Relaxed structures from a DFT study of interstitial H in amorphous In-Sn-Zn oxide (In:Sn:Zn = 1:1:1)

They can include metastable forms and reference structures, such as a clean host or a free molecule. Learned potentials proposed many of the starting structures, and made any amorphous part.

A periodic cell (HIn20O90Sn20Zn20, charge -1), relaxed in HSE06:
151
Lattice="12.3879 0 0 0 12.3879 0 0 0 12.3879" pbc="T T T"
O 3.399 5.54 0.019
Sn 1.493 1.391 0.14
O 2.966 12.361 0.148
O 12.13 0.406 0.168
O 2.654 3.024 0.296
O 0.03 3.203 0.297
In 10.805 6.812 0.321
O 4.615 10.344 0.328
In 7.474 1.891 0.412
Sn 1.505 4.763 0.369
O 7.237 12.229 0.467
O 9.642 1.443 0.618
O 0.528 6.448 0.843
O 5.434 7.447 0.892
O 11.829 8.763 0.89
O 9.958 10.82 1.141
H 9.686 3.81 1.355
Sn 7.421 7.38 1.351
Sn 10.821 0.2 1.693
Sn 1.282 8.318 1.667
O 1.909 10.274 1.657
O 4.596 4.264 1.894
Zn 4.09 6.306 1.909
O 9.456 7.464 1.938
Zn 5.127 9.371 1.965
In 8.014 11.11 2.047
O 1.682 1.283 2.169
Zn 11.941 3.563 2.234
O 10.99 5.286 2.302
O 7.536 5.614 2.311
O 7.122 9.15 2.313
O 7.267 2.357 2.399
O 4.377 1.14 2.516
O 1.419 4.31 2.463
Zn 10.684 9.087 2.453
In 3.076 11.884 2.496
O 2.417 7.021 2.782
O 11.238 1.97 2.914
In 3.198 2.917 2.927
O 11.876 11.674 3.142
O 9.368 0.13 3.242
Zn 5.998 4.799 3.341
O 12.369 8.152 3.303
In 9.113 2.229 3.37
In 0.277 6.009 3.405
O 4.174 10.261 3.441
O 6.674 11.813 3.439
Sn 9.281 5.903 3.456
Sn 6.043 1.345 3.692
O 5.024 6.678 3.787
O 9.656 9.868 3.861
In 0.547 0.977 3.956
O 5.086 3.123 4.246
O 9.085 4.066 4.234
Zn 8.033 9.073 4.314
O 8.008 7.162 4.509
O 2.163 12.007 4.475
O 2.066 2.29 4.714
O 10.81 6.375 4.652
Sn 10.504 11.458 4.743
In 3.105 6.842 4.919
Zn 2.807 10.113 4.946
Zn 5.533 10.934 4.872
O 7.699 1.783 4.975
O 5.044 0.492 5.184
O 3.246 4.811 5.418
In 12.331 8.399 5.421
O 1.973 8.509 5.369
O 6.428 5.062 5.455
O 0.783 5.774 5.463
Sn 6.202 7.149 5.493
O 6.536 9.331 5.49
O 11.603 0.656 5.561
O 11.936 10.385 5.698
Sn 3.228 0.732 5.885
In 8.056 3.637 6.095
In 1.549 3.797 6.17
Sn 4.865 3.909 6.164
O 11.83 3.558 6.314
Zn 8.012 0.535 6.425
O 4.43 7.41 6.4
O 3.721 11.103 6.392
O 9.345 11.511 6.389
Sn 11.208 5.504 6.478
O 9.28 5.128 6.79
O 3.671 2.442 6.916
O 11.262 7.544 6.908
Zn 10.981 1.923 6.962
In 0.299 11.697 7.093
O 1.725 0.798 7.237
O 6.342 3.068 7.264
O 6.668 11.819 7.293
O 9.093 2.165 7.362
O 6.845 7.362 7.408
Zn 6.876 9.636 7.473
O 4.664 5.004 8.02
Zn 8.162 6.112 7.954
O 1.648 10.447 8.071
O 11.339 0.313 8.349
O 1.648 3.717 8.272
Zn 4.982 7.474 8.334
Sn 3.574 10.75 8.352
O 11.549 5.638 8.5
O 5.153 9.566 8.506
In 9.68 11.155 8.537
O 11.204 9.692 8.734
O 4.13 0.283 8.762
In 2.634 1.887 8.878
Sn 11.116 7.648 8.923
Sn 6.216 0.305 8.964
O 8.169 9.745 8.971
Sn 5.815 3.838 9.165
O 7.718 4.55 9.204
O 9.217 7.089 9.198
In 2.864 5.01 9.27
O 8.303 0.288 9.437
In 8.699 2.434 9.407
Zn 0.679 9.722 9.504
O 6.532 2.093 9.732
O 3.605 6.86 9.814
O 0.506 7.83 9.769
Zn 11.94 4.589 9.995
O 3.934 3.307 10.082
O 10.75 2.583 10.301
O 6.213 7.779 10.267
O 3.399 10.119 10.297
In 11.688 0.635 10.398
O 1.295 1.371 10.491
Sn 8.271 8.302 10.459
O 5.957 11.701 10.624
O 10.202 11.538 10.726
O 1.286 5.134 10.776
In 5.508 9.686 10.805
Zn 1.923 7.224 10.854
O 5.807 4.823 11.146
Zn 7.85 5.104 11.109
O 10.298 8.292 11.132
O 0.709 10.651 11.195
Zn 8.138 11.52 11.192
Zn 4.947 6.687 11.368
O 8.379 3.235 11.474
O 10.673 5.14 11.472
O 7.594 9.658 11.742
In 11.147 10.08 11.824
O 8.167 6.777 11.974
Sn 2.546 10.394 12.079
Sn 10.324 3.275 12.204
Zn 5.119 0.016 12.331
O 5.453 1.997 12.339
Sn 4.501 3.714 12.252
O 2.368 8.364 12.341

A periodic cell (HIn20O90Sn20Zn20, charge -1), relaxed in r2SCAN:
151
Lattice="12.3879 0 0 0 12.3879 0 0 0 12.3879" pbc="T T T"
O 3.375 5.583 0.047
O 12.136 0.383 0.148
Sn 1.511 1.382 0.144
O 2.99 12.337 0.126
In 10.685 6.887 0.181
O 2.647 3.046 0.281
O 0.077 3.188 0.293
O 4.609 10.326 0.336
In 7.449 1.936 0.417
Sn 1.479 4.791 0.376
O 7.255 12.259 0.5
O 9.656 1.607 0.806
O 5.378 7.513 0.863
O 11.74 8.741 0.945
O 0.274 6.284 1.138
O 9.919 10.902 1.06
Sn 7.396 7.411 1.303
Sn 10.879 0.177 1.713
Sn 1.2 8.343 1.733
O 1.909 10.263 1.677
O 10.182 4.114 1.852
O 4.537 4.271 1.912
Zn 4.085 6.34 1.933
O 9.492 7.24 1.995
Zn 5.147 9.361 1.96
O 7.278 5.605 2.144
In 8.064 11.14 2.106
O 1.772 1.239 2.165
Zn 12.038 3.489 2.288
O 7.143 9.161 2.294
O 7.269 2.484 2.412
O 4.464 1.132 2.484
O 1.438 4.254 2.514
In 3.162 11.871 2.462
Zn 10.638 8.872 2.586
O 2.389 7.035 2.797
O 11.454 1.825 2.879
In 3.217 2.868 2.934
In 9.227 2.332 3.139
O 11.905 11.546 3.14
O 9.407 0.185 3.242
Zn 5.91 4.779 3.331
Sn 9.008 5.655 3.418
In 0.473 5.968 3.438
O 12.308 8.099 3.408
O 4.261 10.275 3.427
O 6.726 11.832 3.505
Sn 6.086 1.382 3.704
O 4.965 6.646 3.836
O 9.57 9.914 3.755
In 0.625 0.865 3.955
O 5.046 3.145 4.268
O 10.981 5.465 4.268
Zn 7.994 9.091 4.311
O 7.97 7.181 4.453
O 2.249 11.964 4.47
O 2.131 2.218 4.73
Sn 10.519 11.438 4.721
H 10.574 3.701 4.757
Zn 2.934 10.148 4.918
Zn 5.582 10.981 4.923
O 7.639 1.831 4.97
O 9.937 2.993 4.953
In 3.105 6.835 5.03
O 5.078 0.532 5.212
O 2.119 8.597 5.412
O 3.199 4.801 5.523
O 6.486 5.033 5.468
O 0.826 6.132 5.547
Sn 6.219 7.143 5.52
In 0.12 8.407 5.537
O 6.526 9.346 5.514
O 11.673 0.605 5.572
O 11.937 10.36 5.713
Sn 3.265 0.72 5.921
In 8.097 3.552 6.146
Sn 4.896 3.929 6.2
Zn 7.979 0.521 6.338
In 1.691 3.592 6.339
O 9.318 11.511 6.34
O 12.025 3.587 6.383
Sn 11.308 5.492 6.399
O 3.805 11.106 6.419
O 4.472 7.378 6.485
O 9.317 5.163 6.601
Zn 10.877 2.003 6.685
O 11.052 7.525 6.698
O 3.646 2.493 6.968
In 0.295 11.724 7.099
O 1.739 0.846 7.254
O 6.334 3.029 7.326
O 6.695 11.828 7.315
O 9.091 2.131 7.441
O 6.921 7.349 7.417
Zn 6.899 9.677 7.458
Zn 8.247 6.074 7.886
O 4.702 5.035 8.065
O 1.673 10.481 8.068
O 11.321 0.3 8.351
O 11.572 5.663 8.429
Zn 5.079 7.452 8.389
Sn 3.61 10.728 8.375
O 1.62 3.693 8.458
O 5.213 9.562 8.537
In 9.69 11.204 8.507
O 11.226 9.705 8.589
O 4.162 0.288 8.78
Sn 11.113 7.673 8.781
O 8.203 9.756 8.922
Sn 6.264 0.339 9
In 2.677 1.861 8.967
Sn 5.862 3.855 9.211
O 7.79 4.558 9.212
O 9.249 7.052 9.175
In 2.89 5.036 9.325
O 8.317 0.29 9.503
In 8.764 2.446 9.478
O 0.56 7.845 9.546
Zn 0.642 9.764 9.472
O 6.592 2.121 9.844
O 3.623 6.901 9.846
Zn 11.969 4.578 9.921
O 3.97 3.326 10.13
O 6.251 7.739 10.26
O 3.401 10.037 10.306
In 11.691 0.656 10.374
O 10.773 2.615 10.359
Sn 8.299 8.327 10.389
O 1.315 1.335 10.503
O 10.213 11.538 10.705
O 5.957 11.705 10.652
O 1.239 5.26 10.807
Zn 1.89 7.297 10.761
In 5.533 9.673 10.819
O 10.351 8.372 11.032
Zn 7.878 5.162 11.109
O 5.839 4.871 11.178
O 0.717 10.62 11.189
Zn 8.178 11.53 11.249
O 10.706 5.156 11.434
Zn 4.919 6.718 11.391
O 8.437 3.347 11.611
O 7.612 9.648 11.726
In 11.161 10.132 11.871
O 8.293 6.829 11.961
Sn 2.546 10.353 12.086
Zn 5.129 0.022 12.342
Sn 10.382 3.357 12.304
Sn 4.504 3.741 12.273
O 5.431 2.002 12.353
O 2.211 8.309 12.354

A periodic cell (HIn20O90Sn20Zn20, charge -1), relaxed in HSE06:
151
Lattice="12.3879 0 0 0 12.3879 0 0 0 12.3879" pbc="T T T"
Sn 1.509 1.386 0.142
O 3.371 5.564 0.056
O 2.971 12.33 0.137
O 12.144 0.389 0.165
O 2.644 3.041 0.25
In 10.663 6.868 0.201
O 0.088 3.184 0.267
O 4.596 10.338 0.318
In 7.456 1.924 0.433
Sn 1.481 4.78 0.38
O 7.271 12.259 0.492
O 9.664 1.577 0.814
O 5.372 7.529 0.869
O 11.735 8.72 0.954
O 0.261 6.26 1.121
O 9.939 10.901 1.09
Sn 7.386 7.412 1.306
Sn 10.893 0.174 1.728
Sn 1.19 8.345 1.721
O 1.921 10.25 1.677
O 10.196 4.057 1.805
O 4.512 4.251 1.914
Zn 4.069 6.35 1.935
Zn 5.16 9.38 1.93
O 9.46 7.219 1.99
O 7.207 5.632 2.129
In 8.083 11.161 2.1
O 1.787 1.25 2.159
Zn 12.04 3.481 2.267
O 7.161 9.178 2.262
O 7.291 2.452 2.418
O 4.475 1.13 2.495
O 1.438 4.255 2.497
In 3.163 11.88 2.454
Zn 10.613 8.839 2.593
O 2.362 7.043 2.77
O 11.482 1.813 2.874
In 3.226 2.85 2.936
In 9.253 2.344 3.115
O 11.914 11.555 3.157
O 9.432 0.191 3.257
Zn 5.868 4.805 3.349
In 0.479 5.974 3.419
O 12.305 8.099 3.395
O 4.274 10.297 3.404
Sn 8.914 5.619 3.458
O 6.753 11.855 3.485
Sn 6.098 1.391 3.713
O 9.584 9.911 3.783
O 4.908 6.641 3.867
In 0.638 0.862 3.952
O 5.046 3.142 4.279
O 11.033 5.416 4.26
Zn 7.987 9.101 4.31
O 7.904 7.201 4.438
O 2.266 11.976 4.455
O 2.147 2.212 4.725
H 10.53 3.779 4.693
Sn 10.532 11.44 4.73
O 9.964 3.017 4.921
Zn 2.966 10.162 4.915
Zn 5.607 10.982 4.865
O 7.637 1.846 4.981
In 3.078 6.821 5.075
O 5.076 0.507 5.185
O 2.134 8.613 5.386
O 6.461 5.05 5.471
O 0.855 6.187 5.51
Sn 6.194 7.151 5.532
In 0.141 8.431 5.497
O 6.514 9.356 5.52
O 11.689 0.613 5.573
O 3.199 4.792 5.585
O 11.949 10.374 5.731
Sn 3.28 0.715 5.911
In 8.11 3.574 6.118
Sn 4.906 3.924 6.211
Sn 11.335 5.497 6.35
O 9.341 11.53 6.346
Zn 8.007 0.548 6.363
In 1.727 3.536 6.365
O 12.076 3.617 6.386
O 3.768 11.132 6.447
O 4.462 7.382 6.501
Zn 10.874 2.069 6.592
O 9.345 5.162 6.605
O 11.086 7.524 6.653
O 3.689 2.459 6.959
In 0.308 11.752 7.1
O 1.754 0.868 7.24
O 6.366 3.068 7.32
O 6.694 11.86 7.32
O 9.116 2.157 7.427
O 6.916 7.331 7.412
Zn 6.88 9.706 7.464
Zn 8.26 6.07 7.896
O 4.711 5.01 8.084
O 1.657 10.515 8.109
O 11.344 0.222 8.399
O 11.583 5.677 8.386
Zn 5.085 7.468 8.398
Sn 3.59 10.748 8.394
O 1.68 3.672 8.462
O 5.19 9.59 8.541
In 9.695 11.19 8.515
O 11.195 9.671 8.599
Sn 11.111 7.667 8.716
O 4.162 0.285 8.809
O 8.201 9.752 8.919
Sn 6.266 0.33 9.008
In 2.685 1.845 8.982
Sn 5.879 3.85 9.212
O 7.794 4.551 9.235
O 9.265 7.078 9.171
In 2.922 5.009 9.347
O 8.32 0.284 9.49
In 8.768 2.426 9.463
Zn 0.607 9.759 9.481
O 0.501 7.839 9.588
O 6.602 2.114 9.811
O 3.614 6.881 9.85
Zn 11.962 4.705 9.95
O 3.993 3.307 10.135
O 6.235 7.761 10.254
O 3.393 10.05 10.315
In 11.689 0.625 10.398
O 10.728 2.545 10.385
Sn 8.294 8.329 10.393
O 1.316 1.308 10.509
O 10.209 11.514 10.726
O 5.954 11.712 10.65
O 1.26 5.26 10.815
Zn 1.886 7.295 10.751
In 5.527 9.688 10.814
Zn 7.864 5.132 11.144
O 10.288 8.367 11.108
O 5.824 4.857 11.185
O 0.695 10.597 11.214
Zn 8.183 11.523 11.241
O 10.689 5.139 11.445
Zn 4.928 6.713 11.393
O 8.435 3.322 11.629
O 7.587 9.653 11.7
In 11.14 10.106 11.89
O 8.238 6.829 11.957
Sn 2.532 10.352 12.088
Zn 5.124 0.031 12.333
Sn 10.384 3.317 12.291
Sn 4.499 3.735 12.28
O 2.192 8.316 12.348
O 5.446 2.013 12.356
